First-principles data

Task: estimate the PBE0-D3(BJ)//ωB97X-D3(BJ) result for the gas-phase dissociative ionization e⁻ + tBuSH → StBu + H⁺ + 2 e⁻ (parent molecule: tert-butanethiol) (remark: not checked against measurements).
Answer: thermochemical threshold energy at 0 K 17.24 eV

Q: What does PBE0-D3(BJ)//ωB97X-D3(BJ) give for the gas-phase dissociative ionization e⁻ + Rh(allyl)2 → Rh(allyl) + allyl⁺ + 2 e⁻ (remark: not checked against measurements)?
A: The thermochemical threshold energy at 0 K is 10.73 eV.

Task: estimate the PBE0-D3(BJ)//ωB97X-D3(BJ) result for the polar dissociation of an isolated AcOH molecule by electron impact to isomerized CH2C(O)OH⁺ and H⁻ (parent molecule: acetic acid) (remark: not checked against measurements).
Answer: thermochemical threshold energy at 0 K 11.82 eV

Q: What does ωB97M-V//ωB97X-D3(BJ) give for the gas-phase dissociative ionization e⁻ + SiMe2(OSiMe3)2 → CH3Si(O)(CH3)OSi(CH3)3⁺ (rearranged) + SiMe3 + 2 e⁻ (parent molecule: octamethyltrisiloxane) (remark: not checked against measurements)?
A: The thermochemical threshold energy at 0 K is 11.70 eV.